Calculated properties

germanium (Ge) (P63/mmc), substitutional S on the Ge site at the I3 (T2) (0001) stacking fault, charge 0, relative to its site in the bulk
functional: HSE06 on r²SCAN geometries (VASP)
remark: not checked against measurements; a lower structure may be missing
segregation energy in a hexagonally stacked layer 1.2 Å from the fault centre: -0.110 eV
segregation energy in a cubic-stacked layer 2.1 Å from the fault centre: 0.038 eV

bulk Ge (Fd-3m) containing Sb_Ge defects at a site fraction of 0.781% (3.4×10²⁰ cm⁻³), periodic array of neutral dopants, at the undoped r2SCAN lattice, no spin-orbit coupling, conduction band edge taken at L
functional: LAK on r²SCAN geometries
remark: the same calculation in HSE06 missed its lab check
calculated energy gap change due to doping, between the band edges of host character: -0.008 eV

cobalt monosilicide (CoSi) (P213), O bound to the Co vacancy, O next to 2 Si and 1 Co, including the vacancy's formation, O taken from O2 gas, removed Co referred to the pure element
functional: r²SCAN+rVV10 on rescaled r²SCAN geometries
remark: not checked against measurements
solution energy without ZPE correction: 0.72 eV
solution energy with zero-point vibrational energy (ZPVE) evaluated at the r2SCAN level: 0.76 eV

clean W(110), reaction Ru(EtCp)2 → Ru(EtCp)* + EtCp* (Ru(EtCp)2 = bis(ethylcyclopentadienyl)ruthenium) at a full inhibitor layer of bis(dimethylamino)dimethylsilane (bound by SiMe2(NMe2)2 → SiC4H12N* + C2H6N*; 1.3 per nm²), 1.48 nm² cell
functional: rev-vdW-DF2//r²SCAN+rVV10
remark: not checked against measurements; the inhibitors move aside, over an unknown barrier
energy change of reaction from isolated reactants to adsorbed products: 0.63 eV

ruthenium monosilicide (RuSi) (Pm-3m), self-supporting film (orientation (111), thickness 0.76 nm), 9 atomic layers, both faces Si-terminated, 300 K, current along [10-1]
functional: PBEsol + non-self-consistent spin-orbit coupling on rescaled r²SCAN geometries
remark: not checked against measurements
ballistic electrical conductance per unit width with a rigid -0.2 eV shift of the Fermi level: 7.33 G₀/nm
ballistic electrical conductance per unit width with a rigid -0.1 eV shift of the Fermi level: 7.09 G₀/nm
ballistic electrical conductance per unit width with a rigid +0.1 eV shift of the Fermi level: 5.84 G₀/nm
ballistic electrical conductance per unit width with a rigid +0.2 eV shift of the Fermi level: 3.87 G₀/nm

Cl-covered Mo(110) (5.4 Cl atoms per nm² on the terrace), etch step *MoCl2 + *Cl → MoCl3(g) (the Mo is an adatom, and takes Cl from the terrace), 1.12 nm² cell
functional: RPBE//r²SCAN+rVV10
remark: not checked against measurements; a structure isn't fully relaxed
E_a: 0.71 eV
reverse barrier from the adsorbed products: 0.23 eV

V_O + 2 H near the a-Al2O3/a-InGaZn4O7 interface, 1.0 Å into the amorphous InGaZn4O7 from interface 1
functional: HISS
remark: one site in one model; a lower structure may be missing; not checked against measurements
binding energy of 2 H relative to free atoms (positive = bound), in charge state +2 before and after: 5.33 eV

HNMe2 adsorbed on bare θ-TaN(0001), ending in Ta, coverage 1.12 per nm², intact
functional: r²SCAN+rVV10
remark: the surface is metastable, as it has a lower form
Bader charge on the adsorbate (net, positive for electron loss): -0.03 e
adsorbate-induced work-function shift, Δφ: -1.24 eV

gaseous Sn(OMe)2, name: dimethoxotin
functional: ωB97M-V//ωB97X-D3(BJ)
O 2p weight in the hole orbital created by vertical ionization: 46 %
Sn 5s weight in the hole orbital created by vertical ionization: 23 %
Sn 5p weight in the hole orbital created by vertical ionization: 18 %
H 1s weight in the hole orbital created by vertical ionization: 6 %
r_rms of the orbital vacated on vertical ionisation: 1.9 Å

wurtzite AlN alloyed with Gd at 25% of the cation sites, stress-free, one quasi-random Al36Gd12N48 cell, lowest unconstrained path found for polarization reversal in 48 formula units
functional: r²SCAN+rVV10
remark: 4f levels left out
V_TS per cation: 24.76 Å³
c/a at the transition state: 1.605
calculated bandgap (at the transition state): 2.84 eV

La_i in a-SiN:H ([H] = 20 at.%), charge +1, Fermi level at mid-gap, mean over cells' lowest sites
functional: DD-PBE0 on r²SCAN geometries
remark: not checked against measurements; the glass is a bond-switching model; the guest binds to a flaw of the glass in some cells
E_sol vs. isolated La atom: -7.01 eV

dissociative electron capture by gaseous MnCl2 to give MnCl + Cl⁻
functional: r²SCAN-D4//ωB97X-D3(BJ)
remark: not checked against measurements
minimum energy thermochemically required for the reaction at 0 K: 0.94 eV

C11b WSi2 with Al substituted on W sites at the (114)[1-10] symmetric tilt grain boundary, substituting on the most open W site, one solute atom per 0.82 nm²
functional: r²SCAN
remark: not checked against measurements
solute segregation energy, referenced to a substitutional site in bulk WSi2 (negative values favour segregation): -1.51 eV

H-covered Si(110), reaction CH3(g) + H* → CH4(g) (abstraction by a radical) at a surface Si atom, 1.25 nm² cell
functional: r²SCAN+rVV10
remark: not checked against measurements
reactant adsorption energy (negative if bound): -0.11 eV
energy of the separated products relative to the separated reactants: -1.18 eV
reaction energy ΔE_r before product desorption, referenced to the separated reactants: -1.28 eV
desorption energy of the gas-phase product: 0.10 eV

one Ag atom on free-standing monolayer h-BN with a single B vacancy, at 2% biaxial tension
functional: RPBE on r²SCAN+rVV10 geometries
remark: not checked against measurements; assumes that the spin changes freely; leaving the opening costs more
barrier to cross the sheet from its landing position: 1.18 eV

hydroxylated α-cristobalite SiO2(101) with 4.9 single silanols per nm², reaction O-Hf(C5H5)(NMe2)2* + H2 → O-HfH(C5H5)(NMe2)* + HNMe2 (co-reactant's ligand exchange; following O-H* + HfCp(NMe2)3 → O-Hf(C5H5)(NMe2)2* + HNMe2; the grafted Hf is bonded to one O of the surface), 1.63 nm² cell
functional: r²SCAN+rVV10
remark: this method missed its lab check on barriers; a lower path may exist
activation energy from the adsorbed state: 1.04 eV
transition state energy with respect to the isolated reactants: 0.99 eV

free-standing (110) film of 10 cation layers cut from zinc blende (F-43m) AlN, indexed on a 4.4 × 4.4 × 4.4 Å cell, bare
functional: r²SCAN+rVV10
remark: not checked against measurements
⟨M–N⟩ bond length of 3-coordinated surface N atoms: 1.81 Å
average Bader charge of 3-fold coordinated surface N: -2.34 e

amorphous InGaZnO4 (cooled at 3 K/ps), Ga atom (bonded to 4 O; 3.54 Å from the defect) at an O vacancy (charge 0; the missing O was bonded to 3 In and 1 Zn; nearest metals Zn at 1.7 Å, In at 1.8 Å, In at 2.6 Å, In at 3.1 Å and In at 3.3 Å)
functional: LAK on r²SCAN geometries
remark: such values missed their lab check; a learned potential made the glass; the sign means little, as η is near 1
⁷¹Ga quadrupole coupling constant (C_Q): -11.0 MHz

reaction C2* → 2 C* on Al-terminated γ-TiAl(110)
functional: rev-vdW-DF2
remark: the saddle has no imaginary mode on a rigid slab; the surface itself rearranges; the barrier may be too low, as DFT didn't follow the whole path
transition-state C–C bond length for the bond being broken: 2.30 Å
net adsorbate charge at the transition state from Bader analysis: -4.36 e
ZPVE correction to the forward barrier height: -0.05 eV

one Ti adatom on free-standing monolayer 1H-MoS2 with a 21.8° pentagon-heptagon tilt boundary containing Mo-Mo bonds
functional: HSE06+rVV10 on r²SCAN+rVV10 geometries
remark: the same calculation in r2SCAN+rVV10 missed its lab check
E_b at the lowest-energy site, relative to the free atom (positive = bound): 5.93 eV
E_TS − E_free atom for penetration through the sheet: -4.82 eV
energy relative to an adatom on the pristine sheet at its deepest site: -3.71 eV
energy change from an adatom on the pristine sheet to the transition state for crossing the sheet: -2.60 eV

GeAsSe (Pnna), phosphorus-on-selenium substitution
functional: r²SCAN+rVV10 with HSE06 band edges
remark: this method missed its lab check on levels
zero-phonon energy for electron capture at a centre of charge 0: 1.19 eV
Franck-Condon shift d_FC for capture of an electron by a center of charge 0: 0.19 eV
avg. phonon energy (e⁻ capture at q = 0): 26 meV
HR factor S, lower limit (e⁻ capture, charge state 0): 7.1
classical barrier for nonradiative electron capture in the 0 charge state: 1.37 eV
PL band width W(300 K) for electron capture by the 0 state: 0.24 eV

one Kr atom on free-standing graphene with a ten-atom hole (two fused rings) whose 8 rim atoms each carry one H, in its physisorption well
functional: r²SCAN+rVV10
distance from the midplane of the sheet: 2.32 Å
lateral offset from the center of the defect: 0.03 Å
Bader net charge Q_Kr: 0.01 e
distance from the guest Kr to the nearest H atom in the sheet: 3.21 Å
distance from the guest Kr to the nearest C atom in the sheet: 3.91 Å
displacement of the most displaced sheet atom: 0.13 Å

unimolecular decomposition SiCl(SH)⁻ → Cl⁻ + Si(SH) in vacuum
functional: ωB97M-V//ωB97X-D3(BJ)
remark: not checked against measurements
0 K dissociation energy: 1.71 eV

β-Si3N4(0001) with 6.0 NH2 and 6.0 NH per nm², surface N atom (bonded to H and Si, and to Hf of the adsorbate; accepting an H bond from N; 0.1 Å above the adsorbate-free surface's top heavy atom) beside the adsorbed product of the step N-Hf(NMe2)3* + N2H4 → N-Hf(NMe2)2(NHNH2)* + HNMe2 (earlier: Hf(NMe2)4 binds at N-H and loses NMe2 as HNMe2), coverage 0.67 per nm²
functional: r²SCAN ΔSCF on r²SCAN+rVV10 geometries
remark: its lab check passed, but had no case like this; the product may have lower forms
nitrogen 1s ionisation energy referred to the adsorbate-free surface's vacuum level after calibration against a single measured line: 400.30 eV
N 1s core-level shift with respect to the substrate line: -0.12 eV
initial-state N 1s chemical shift referenced to the substrate signal: -0.21 eV
final-state (screening) contribution to the N 1s binding energy shift from the substrate line: 0.09 eV

clean Ru(0001), Hf atom (in C11H13Hf; bonded to H and 11 C, and to 2 Ru of the surface) of reacted HfCp2Me2 (split into C11H13Hf (on Ru) and CH3 (on Ru)), coverage 0.99 per nm²
functional: r²SCAN ΔSCF on r²SCAN+rVV10 geometries
remark: not checked against measurements; other products may be lower; less sure for a transition metal in a compound
core-level Hf 4f7/2 binding-energy shift (relative to Hf bonded to 12 C in gaseous HfCp2Me2, after adding the adsorbate-free surface's work function): -0.33 eV
initial-state part of the Hf 4f7/2 shift (relative to Hf bonded to 12 C in gaseous HfCp2Me2, after adding the adsorbate-free surface's work function): 2.25 eV
final-state (screening) part of the Hf 4f7/2 shift (relative to Hf bonded to 12 C in gaseous HfCp2Me2, after adding the adsorbate-free surface's work function): -2.58 eV

transformation of H3PO4 + SiH(OH)(SiH3)2 into P(O)(OH)2(OSiH(OH)(SiH3)) + SiH4 with H2O as the solvent, undissociated molecules at 1 mol/L in pure water, no explicit solvent
functional: r²SCAN-D4/SMD//B3LYP-D4
remark: checked against only a few measurements
free-energy change ΔG from reactants to products at 25 °C: -95.1 kJ mol⁻¹

single Ta atom on free-standing monolayer 1H-WSe2 with one Se of the top layer substituted by O
functional: HSE06+rVV10 on r²SCAN+rVV10 geometries
remark: not checked against measurements; the highest hop lies on one face, not in the crossing; assumes that the spin changes freely; a lower state that displaces an atom of the sheet isn't counted
barrier to cross the sheet from its most stable binding site: 2.66 eV

gaseous TaFCl3, name: trichlorofluorotantalum
functional: binary-encounter-Bethe (BEB) theory on Hartree-Fock orbitals with an ωB97M-V threshold
remark: not checked against measurements; Hartree-Fock's electronic state may differ from DFT's
σ_ion (total, electron impact, 70 eV): 13.3 Å²
σ_ion (total, electron impact, 100 eV): 13.1 Å²
σ_ion (total, electron impact, 200 eV): 10.6 Å²
σ_ion (total, electron impact, 500 eV): 6.28 Å²
σ_ion (total, electron impact, 1000 eV): 3.83 Å²

inverse perovskite Sc3InC, r2SCAN structure
functional: PBEsol
remark: its Fermi surface is small, so slight doping could change this greatly
ρλ at constant λ: 249 ×10⁻¹⁶ Ω m²

Co_5 cluster on the clean NiAl(110) surface, unreacted with the surface
functional: r²SCAN+rVV10
remark: this method missed its lab check
energy of the heaped or upright form less the flat-lying form: 0.33 eV

InGaZnO4 (R3m) with Tl on 11.1% of the Ga sites (1.4×10²¹ cm⁻³), crystal with Ga and Zn in separate layers, periodic array of neutral dopants, at the undoped r2SCAN lattice, no spin-orbit coupling
functional: TASK on r²SCAN geometries
remark: not checked against measurements
folding-corrected conduction band slope dE/dk relative to the undoped band's, at the energy one electron per dopant would fill up to: 0.86
spectral weight retained by the unfolded CB at the energy that one electron per dopant would fill it to: 54 %
site-projected CB weight on Tl (at the filling level for 1 electron/dopant): 30 %
projection of the pristine host conduction band onto the atom the dopant replaces, at the Fermi energy assuming one electron per dopant: 2.1 %

gas-phase dissociation GaMe2(OH)⁺ → GaMe(OH) + CH3⁺
functional: ωB97M-V//ωB97X-D3(BJ)
remark: not checked against measurements
0 K dissociation energy: 3.77 eV